GGA-PBEsol predicts that Na$_2$CdZnF$_6$ (space group Fm$\bar{3}$m) has a calculated band gap of 2.62 eV.
HSE gives LuTaSe$_4$ (space group P2/c) a calculated band gap of 1.16 eV.
BEEF-vdW gives La2Fe2CSi2 (space group C2/m) a calculated band gap of 0.00 eV.
HSE06+D3(BJ) gives Ti$_2$Br$_5$Cl (space group Amm2) (remark: doubtful: a missing or small moment may come from starting with too little spin, or none) a calculated band gap of 1.54 eV.